Computed values

PtNi2Cu3 (space group Cm), (010) surface, 7.8 Å film by DFT-PBEsol -> surface energy σ 2.24 J/m^2
MgY2HfO6 (space group P21/c) by DFT (r2SCAN) -> hole effective mass (harmonic mean over directions) 1.211 m₀
Pb8S3Se3Te2 (space group Pm, monoclinic), V(Se) (q = 0) center (site 1 of 3), 32 atoms per supercell by DFT-PBEsol -> calculated energy gap between occupied and unoccupied states 0.000 eV
Sn3Ge2Si (space group Pmm2, orthorhombic), Al(Si) center (site 1 of 2), site fraction 1/4 by DFT (r2SCAN) -> cell length a 4.281 angstrom, lattice parameter b 4.297 angstrom, unit-cell edge length c 18.53 angstrom, average of the 4 shortest interatomic distances from the doping site 2.597 angstrom, ΔV_atom/V_atom 0.630 %
MoIr3 (space group P63/mmc), Ni substituting for Ir, 1 in 18 by DFT (r2SCAN) -> ΔE_sub 0.58 eV
ScAu2Al (space group Fm-3m, cubic), V(Al) (q = 0) center, 32 atoms per supercell, pure elements as reference by DFT-PBEsol (remark: doubtful) -> defect formation energy 1.99 eV
Fe6Ga2Al (space group C2/m, monoclinic), Al(Ga) (q = 0) center, 27 atoms per supercell, pure elements as reference by DFT-PBEsol -> defect formation energy -0.23 eV
ScPd2Ga (space group P6_3/mmc, hexagonal) by DFT-PBEsol -> mean density of states in a window of roughly ±0.2 eV centred on EF 0.629 states/eV per atom
Heusler TiCo2Al by PBEsol+DMFT -> largest paramagnetic-state d-shell local moment at long times 0.340 μ_B, maximum instantaneous local moment of a d shell 1.581 μ_B, quasiparticle mass renormalization 1.634
Hf3TiSe8, V(Se) (q = 0) center (site 2 of 4) in a sheet, 36 atoms per supercell by DFT (r2SCAN) -> vacuum work function 4.96 eV
Mg2NbPd3 (space group P4/mmm, tetragonal) by optB86b-vdW -> calculated Eg 0.00 eV
RbICl (space group Cmcm, orthorhombic) by PBEsol+D3(BJ) (remark: doubtful: it includes the strain energy of another functional's geometry) -> energy of mixing ΔE_mix (reference states: RbCl2 and RbI2, both in space group I4/mmm) -7.079 meV per atom